formula	case	theory	remark	result
amorphous SiO2 with 4.1 OH per nm²	reaction O-H* + O-NbCl4* → (O)2NbCl3* + HCl (later ligand exchange; following O-H* + NbCl5 → O-NbCl4* + HCl; the grafted Nb is bonded to one O and one OH of the surface), 1.45 nm² cell	transition-state theory on rev-vdW-DF2//r2SCAN+rVV10	r2SCAN+rVV10 missed its lab check on barriers; a higher saddle may lie on the way; one patch of a glass that a learned potential made; the products lie above the transition state	log10 of k in 1/s for the activated step at a temperature of 100 °C 6.3; log10 of k in 1/s for the activated step at a temperature of 200 °C 7.6; log10 of k in 1/s for the activated step at a temperature of 300 °C 8.4; log10 of k in 1/s for the activated step at a temperature of 400 °C 9.0
H-passivated Ge(111), one H per top Ge	reaction Ge-H* + ZnEt2 → Ge-ZnEt* + C2H6 (ligand exchange on a hydrogen-ended surface), 1.25 nm² surface cell	transition-state theory on rev-vdW-DF2//r2SCAN+rVV10	not checked against measurements	log10 k$_{ads}$→TS (k in s⁻¹) at 300 °C 3.9; log10 k$_{ads}$→TS (k in s⁻¹) at 400 °C 5.2
otherwise clean Si(001)-(2×1) surface	reaction GeH3* → GeH2* + H* (decomposition of an adsorbed fragment; the group's H moves to a surface Si atom that is three or more bonds from its site) at the two atoms of one dimer (Si-GeH3 and Ge-H), 2.36 nm² surface cell	transition-state theory on rev-vdW-DF2//r2SCAN+rVV10	r2SCAN+rVV10 missed its lab check on barriers; a bare dimer is flat rather than buckled in some state; a lower path may exist; a spin crossing wasn't calculated; a structure isn't fully relaxed; may be too high, as neighbouring dimers tilt alike at a saddle	log10 of k in 1/s for the activated step at a temperature of 400 °C 7.1; log10 of k in 1/s for the activated step at a temperature of 600 °C 8.4; log10 of k in 1/s for the activated step at a temperature of 800 °C 9.2; log10 of k in 1/s for the activated step at a temperature of 1000 °C 9.7
AlN(0001) covered with H	reaction H* + H* → H2(g) (recombinative desorption) at two neighbouring top atoms (Al-H and Al-H), H on three of every four top atoms, 1.00 nm² cell	transition-state theory on rev-vdW-DF2//r2SCAN+rVV10	r2SCAN+rVV10 missed its lab check on barriers; a higher saddle may lie on the way; the products lie above the transition state	decimal log of the per-second rate constant for surmounting the reaction barrier at 1100 °C 5.6; decimal log of the per-second rate constant for surmounting the reaction barrier at 1350 °C 6.8; decimal log of the per-second rate constant for surmounting the reaction barrier at 1600 °C 7.7
β-Si$_{3}$N$_{4}$(0001) surface with 6.0 NH$_{2}$/nm² and 6.0 NH/nm²	reaction N-H* + Fe(iPr-amd)2 → N-Fe(iPr-amd)* + HiPr-amd (first ligand exchange; iPr-amd = N,N'-diisopropylacetamidinato), 1.50 nm² surface cell	transition-state theory on ωB97M-V//r2SCAN+rVV10	r2SCAN+rVV10 missed its lab check on barriers; the products lie above the transition state	log10 k$_{ads}$→TS (k in s⁻¹) at 100 °C 7.1; log10 k$_{ads}$→TS (k in s⁻¹) at 200 °C 8.3; log10 k$_{ads}$→TS (k in s⁻¹) at 300 °C 9.1; log10 k$_{ads}$→TS (k in s⁻¹) at 400 °C 9.6
otherwise clean Si(001)-(2×1) surface	reaction SbH2* → SbH* + H* (decomposition of an adsorbed fragment; the group's H moves to a surface Si atom that is three or more bonds from its site, and its Sb atom bonds to a surface Si atom that is bonded to its site) at the two atoms of one dimer (Si-SbH2 and Si-H), 2.36 nm² surface cell	transition-state theory on r2SCAN+rVV10	this method missed its lab check on barriers; a bare dimer is flat rather than buckled in some state; a spin crossing wasn't calculated; its electronic state is in doubt; the forward barrier counts from a state in which a bond has already changed	common logarithm of the rate constant in s⁻¹ for going from an intermediate over the barrier at 400 °C 7.4; common logarithm of the rate constant in s⁻¹ for going from an intermediate over the barrier at 600 °C 8.6; common logarithm of the rate constant in s⁻¹ for going from an intermediate over the barrier at 800 °C 9.3; common logarithm of the rate constant in s⁻¹ for going from an intermediate over the barrier at 1000 °C 9.8
hydroxylated α-Al$_{2}$O$_{3}$(0001) slab carrying 15.3 bridging OH groups per square nanometre	reaction O-H* + SnCl4 → O-SnCl3* + HCl (first ligand exchange), 1.37 nm² supercell	transition-state theory on r2SCAN+rVV10	this method missed its lab check on barriers; the products lie above the transition state	log10 surface reaction rate constant (s⁻¹, from the adsorbed state, 100 °C) 4.6; log10 surface reaction rate constant (s⁻¹, from the adsorbed state, 200 °C) 6.3; log10 surface reaction rate constant (s⁻¹, from the adsorbed state, 300 °C) 7.4; log10 surface reaction rate constant (s⁻¹, from the adsorbed state, 400 °C) 8.2